Simulation summary

Calculations on IrPt4Ni7 (No. 164) with r²SCAN (remark: doubtful: it includes the strain energy of another functional's geometry) yield an enthalpy of formation of -0.04 eV/atom.
Calculations on CoRh3As4P4 (No. 1) with HSE yield an enthalpy of formation of -0.69 eV/atom.
With r²SCAN+D3(BJ), we obtain for a sheet of Nb2Te (P4/nmm) (1 layer) an enthalpy of formation of -0.26 eV/atom.
Calculations on HgTl2SnI4 (No. 12) with GGA-PBEsol yield an enthalpy of formation of -0.61 eV/atom.
With GGA-PBEsol, we obtain for Sr2PbSn3Se9 (No. 5) an enthalpy of formation of -0.68 eV/atom.
Calculations on Sc8Se6TeS5 (P2/m) with rev-vdW-DF2 yield an enthalpy of formation of -1.76 eV/atom.
Calculations on Pd6InSb (No. 139) with HSE yield an enthalpy of formation of -0.49 eV/atom.
Calculations on Sc3AlN4 (No. 59) with HSE yield an enthalpy of formation of -1.85 eV/atom.
Calculations on Sr2PbS3 (C2/c) with GGA-PBEsol yield an enthalpy of formation of -1.65 eV/atom.
With MACE-MPA-0 (machine-learned potential), we obtain for Ta3W4Mo2 (No. 164) an enthalpy of formation of -0.08 eV/atom.
Calculations on Ba2Ag5BiS6 (No. 12) with r²SCAN yield an enthalpy of formation of -0.89 eV/atom.
With r²SCAN, we obtain for FeSeS (No. 198) an enthalpy of formation of -0.38 eV/atom.
Calculations on CuHg2GaTe4 (No. 121) with r²SCAN yield an enthalpy of formation of -0.26 eV/atom.
Calculations on Ca2Mg4Zn (No. 166) with HSE (remark: doubtful: it includes the strain energy of another functional's geometry) yield an enthalpy of formation of -0.05 eV/atom.
With HSE, we obtain for La3YBi3Sb (Amm2) (remark: doubtful: it includes the strain energy of another functional's geometry) an enthalpy of formation of -1.32 eV/atom.
Calculations on SiGeBi6O14 (No. 5) with HSE (remark: doubtful: it includes the strain energy of another functional's geometry) yield an enthalpy of formation of -1.27 eV/atom.
With LDA, we obtain for Co5Cu3Al2 (Pm) (remark: doubtful: it includes the strain energy of another functional's geometry) an enthalpy of formation of 0.06 eV/atom.
Calculations on W2SnS5Te (No. 8) with r²SCAN (remark: doubtful: it includes the strain energy of another functional's geometry) yield an enthalpy of formation of -0.46 eV/atom.
Calculations on In2AsSb (Pmc21) with N12 yield an enthalpy of formation of -0.08 eV/atom.
Calculations on CdMg4ZnTe6 (No. 8) with r²SCAN yield an enthalpy of formation of -0.88 eV/atom.
Calculations on Sb4SeTe5 (No. 44) with SevenNet-0 (machine-learned potential) yield an enthalpy of formation of -0.05 eV/atom.
Calculations on PtCo3Ge4 (Pm) with LAK (remark: doubtful: it includes the strain energy of another functional's geometry) yield an enthalpy of formation of -0.01 eV/atom.
Calculations on Pd2Pt2SiGe (No. 74) with MACE-MPA-0 (machine-learned potential) yield an enthalpy of formation of -0.54 eV/atom.
With MACE-MPA-0 (machine-learned potential), we obtain for Ta2MnFe (No. 123) an enthalpy of formation of -0.24 eV/atom.